Calculated properties

| formula | space group | case | theory | remark | result |
|---|---|---|---|---|---|
| triclinic ordered Cs2Hf0.5Zr0.5I3.5Br2.5 | P1 | - | PET-OMat-S+D3(BJ) (machine-learned potential) | - | formation energy -1.74 eV per atom |
| tetragonal ordered AlP0.25Sb0.25As0.5 | I-4 | neutral antisite Sb on the P sublattice, 32-atom supercell, referenced to the pure elements | AM05 | doubtful: it includes the strain energy of another functional's geometry | ΔEf 1.09 eV |
| monoclinic intermetallic LiSc | C2/m | - | PET-OMat-S (machine-learned potential) | - | ΔH_mix from the P63/mmc end members Sc and Li 193.1 meV/atom |
| hexagonal hafnium molybdenum nitride (HfMoN2) | P-6m2 | (11-20) face, 7.3 Å slab | DFT (PBE) | - | workfunction 4.08 eV |
| orthorhombic ordered Ta0.5Nb0.5As0.5P0.5 | Imm2 | - | r2SCAN meta-GGA | - | volume 16.6 Å³/atom |
| monoclinic ordered InP0.75As0.25 | Cm | - | DFT (PBEsol) | without LO-TO splitting | highest optical phonon frequency at Γ 321 cm-1 |
| Sc2InN3 | P-3m1 | - | PET-OMat-S (machine-learned potential) | - | formation energy -1.20 eV per atom |
| (0 0 1)-oriented alpha-strontium disilicide surface | - | 6.5 Å slab | DFT (PBEsol) | - | workfunction 3.44 eV |
| Cr2CO | P-6m2 | (11-20) surface, 5.4 Å film | DFT (PBE) | doubtful | γ_surf 1.86 J m⁻² |
| orthorhombic hafnium tin oxide (HfSnO4) | Cmmm | neutral antisite Hf on the Sn sublattice, 24-atom supercell, referenced to the pure elements | revPBE | doubtful: it includes the strain energy of another functional's geometry | ΔEf -5.26 eV |
| HfZr2CN2 | Immm | - | r2SCAN meta-GGA | - | electronic density of states near the Fermi level (within about 0.4 eV) 0.246 states/eV per atom |
| TiIn | Imma | - | PBE+SOC | - | theoretical bandgap energy 0.00 eV |